First-principles data

With DFT (r2SCAN), we obtain for the (112̄0) surface plane of Ti₂GaC in R3m (4.6 Å thin film) an average nearest-neighbor distance ⟨d_NN⟩ of 2.193 Å, a slab thickness d between the centres of the outermost atoms of 2.951 Å and a shortest interatomic contact of 2.003 Å.
With MS0, we obtain for Pb substituting for In in BaCa2Mg2In2 in R-3m (1 in 8) (remark: doubtful: it includes the strain energy of another functional's geometry) an energy of substitution of -0.59 eV.
Calculations on the (101) surface plane of Ta₅Rh₄Pd in P4/mmm (5.6 Å thin film) with vdW-DF-C09 yield a work function Φ of 4.15 eV.
With HISS, we obtain for the (001) surface plane of CrAl₂ in I4₁/amd (5.8 Å thin film) a net magnetization of 1.32 μ_B/atom.
With hybrid DFT (HSE06), we obtain for a tungsten-on-molybdenum substitution (site 1 of 4) in TaMo₃ in P4/mmm (sublattice concentration 1/24) an electronic density of states near the Fermi level (within about 0.4 eV) of 0.402 states/eV per atom.
With hybrid DFT (HSE06), we obtain for Ca₂Cu₄Zn₃Al in P4̄m2 an electronic density of states near the Fermi level (within about 0.4 eV) of 0.352 states/eV per atom.
Calculations on the (112̄0) surface plane of In₂Ga₂N₃As in R3m (5.3 Å thin film) with DFT (r2SCAN) yield a valence band maximum below the vacuum level of 5.14 eV.
Calculations on a palladium-on-platinum substitution (site 1 of 3) in Pt₅Ni₃Cu₈ in C2/m (sublattice concentration 1/15) with PET-OMat-S (machine-learned potential) yield an energy of substitution of 0.19 eV.
Calculations on a neutral Sc vacancy in SrSc2O4 in Fd-3m (56-atom cell) with DFT-PBEsol yield a mean radial displacement of the defect's first coordination shell (positive outward) of 0.407 Å and a maximum host-atom displacement Δr_max of 0.437 Å.
With EAM (force field), we obtain for Fe₂Pt₅Ni₃ in C2/m a G_VRH of 53.99 GPa, a VRH-averaged elastic modulus E of 149.3 GPa, a highest Γ-point phonon frequency of the simulation cell of 241.8 1/cm, a ν (Hill average) of 0.383, a polycrystalline longitudinal sound velocity of 4.145 km/s and a polycrystalline shear wave velocity of 1.807 km/s.
With r2SCAN+rVV10, we obtain for a neutral magnesium vacancy defect (site 2 of 2) in Mg₄Ta₃MnN₈ in R3̄m (32-atom cell, chemical potentials of the pure elements) (remark: doubtful: it includes the strain energy of another functional's geometry) an E_f of 2.17 eV.
Calculations on the (001) surface plane of MgScZn₃ in Cmcm (4.3 Å thin film) with DFT-PBEsol yield a work function Φ of 4.07 eV.